DFT results

Crystal; Symmetry; System; Method; Remark; Result; measured
monoclinic Si2HCl5; P21/c; -; r²SCAN+D3(BJ); -; direction-averaged hole mass mh (harmonic mean) 2.899 m_0; -
C14 ZrMn2; P63/mmc; spins ferromagnetic; PBEsol; -; "a-axis length 4.859 Å; c 8.096 Å; ρ_calc 8.070 g/cm^3; ⟨dNN⟩ 2.556 Å"; ZrMn2 (P63/mmc): a = 5.035 Å
orthorhombic Cd4SSe3; Pmm2; lattice parameters set to Hg4SSe3 values; evGW0@r²SCAN; -; calculated VBM–CBM gap 1.56 eV; -
trigonal Rh4NiPt5; P3m1; -; PBEsol+DMFT; -; "max. long-lived d moment (PM state) 0.438 Bohr magnetons; largest instantaneous d-shell magnetic moment 1.336 Bohr magnetons; quasiparticle mass renormalization 1.326"; -
triclinic Sn3Ge3Cl16; P1; uniaxially strained by +4.5% along [100]; LDA; -; direction-averaged hole mass mh (harmonic mean) 1.218 m_0; -
hexagonal MgPtO3; P6322; -; LDA; doubtful: it includes the strain energy of another functional's geometry; formation energy from the elements -1.56 eV/atom; -
monoclinic C4H10Se; P21; at 4 gigapascals; rVV10; -; direction-averaged hole mass mh (harmonic mean) 3.956 m_0; -
rhombohedral V3Nb2; R-3m; -; SevenNet-l3i5 (machine-learned potential); -; "stiffness matrix element C44 24.41 GPa; Hill-averaged Poisson ratio 0.447; polycrystalline longitudinal elastic wave velocity vl 5.165 km s⁻¹; S-wave velocity of the polycrystalline material 1.599 km s⁻¹; θD from the mean sound velocity 218.3 K"; -
IrCoNi2Si8; R-3m; at 6 GPa; HSE06; -; density of states N(E) averaged over approximately EF ± 0.4 eV 0.146 states/eV per atom; -
trigonal TlNO2 (thallous nitrite); P3121; under biaxial strain of +1.2% in the (0001) plane; HSE06; -; average electron effective mass 1.15 m_0; -
hexagonal MgZrS2; P63/mmc; -; LDA; -; mean atomic volume 16.8 Å^3/atom; -
monoclinic Cs2NbBr6; C2/m; -; PBEsol; -; formation energy from the elements -1.50 eV/atom; -